Calculated properties

Q: What does r2SCAN+rVV10 on rev-vdW-DF2 geometries give for an ordered monolayer of the thiol C2H6S (R-SH → RS* + ½ H2, R = ethyl) on clean Cu(111) (3.64 molecules/nm², 1 per cell) (remark: this kind of calculation missed its lab check; without the metal adatoms that real thiolates bind; such changes were mostly too negative)?
A: The work-function modification Δϕ due to the coating is -1.15 eV.